Computed values

formula; system; theory; remark; surface-normal component of the infrared intensity per cell [km/mol]
α-cristobalite SiO2(101) with 4.9 single silanols per nm²; "band of the bend of OH bonded to Si (mixed with the Si-O stretch of OH bonded to Si; motion of the slab's own bonds; the lower in wavenumber of 2 such; 3 modes per cell) at the reacting site after the step Zn-O-H* + HfCl4 → Zn-O-HfCl3* + HCl (earlier: ZnMe2 binds at O-H and loses Me as CH4, then H2O replaces the grafted group's Me with OH, releasing CH4), 1.6 nm² cell"; PBEsol; "not checked against measurements; the product may have lower forms"; 180